According to r²SCAN, MgAuZnGa (space group R3m) has an average Bader volume of Mg of 6.5 Å3, an average Bader volume of Au of 28.4 Å3, an average Bader volume of Zn of 18.7 Å3 and an average Bader volume of Ga of 18.9 Å3.
According to r2SCAN+rVV10, rhombohedral SnSbSe (space group R-3m, no. 166) has a calculated min. direct gap of 0.17 eV and a calculated SOC-corrected band gap of 0.08 eV.
According to r²SCAN, tetragonal RbK2TcO4 (space group I-42m, no. 121) has a zz component of the Rb electric-field-gradient tensor in its principal axis system of 4.35 ×10²¹ V/m², an EFG asymmetry parameter η at the Rb site of 0.00, a Rb quadrupolar coupling constant CQ (absolute value) of 14.0 MHz, a Rb NQR frequency ν_NQR (highest line) of 7.02 MHz, a zz component of the K electric-field-gradient tensor in its principal axis system of 2.00 ×10²¹ V/m² and an EFG asymmetry parameter η at the K site of 0.00.
According to r²SCAN, orthorhombic La2Pd5Sn3 (space group Ibam, no. 72) has an electron occupation of the 5d subshell per lanthanum atom of 1.9, an EF-referenced center of mass of the occupied La 5d partial DOS of -2.41 eV, an electron occupation of the 4f subshell per lanthanum atom of 0.2, an EF-referenced center of mass of the occupied La 4f partial DOS of -1.93 eV, an electron occupation of the 4d subshell per palladium atom of 9.3 and an EF-referenced center of mass of the occupied Pd 4d partial DOS of -3.17 eV.
According to r2SCAN+rVV10, hexagonal TlLuS2 (space group P6_3/mmc, no. 194) has a calculated band gap Eg of 1.34 eV.
At the r2SCAN+U level, triclinic CaLa2FeO6 (space group P-1, no. 2) shows a stiffness matrix element C11 of 203 GPa, a stiffness matrix element C12 of 98.2 GPa, a stiffness matrix element C13 of 119 GPa, a stiffness matrix element C22 of 218 GPa, a stiffness matrix element C23 of 104 GPa and a stiffness matrix element C33 of 198 GPa.
According to r²SCAN, rhombohedral Ba2Pd6GaSb (space group R-3m, no. 166) has an electron occupation of the 4p subshell per gallium atom of 2.2, an EF-referenced center of mass of the occupied Ga 4p partial DOS of -2.45 eV, an electron occupation of the 5s subshell per antimony atom of 1.5, an EF-referenced center of mass of the occupied Sb 5s partial DOS of -10.12 eV, an electron occupation of the 5p subshell per antimony atom of 3.8 and an EF-referenced center of mass of the occupied Sb 5p partial DOS of -3.14 eV.
At the r2SCAN+rVV10 level, monoclinic C18H17N3S2 (space group P2_1, no. 4) shows a cell volume per atom of 9.8 Å3/atom.
At the r2SCAN+rVV10 level, CaSn2Se3 (space group P-3m1) shows a bulk modulus B of 55 GPa.
According to r²SCAN, Sc12Fe6Bi (space group Im-3) has a normalized volume derivative of the magnetic moment, (V/M)(dM/dV) of 1.29 and a bulk modulus of 70.7 GPa.
At the r2SCAN shifted to the HSE06 gap level, tetragonal RbHgClF2 (space group P4/mmm, no. 123) shows an ordinary refractive index at 589 nm of 1.73 and a refractive index nc at 589 nm of 1.90.
At the r²SCAN level, monoclinic TlCaO2Br (space group P2_1/m, no. 11) shows an effective hole mass parallel to b of 1.8 mₑ, a m*h (2° off [101]) of 3.1 mₑ and a m*h (9° off [10−1]) of 4.2 mₑ.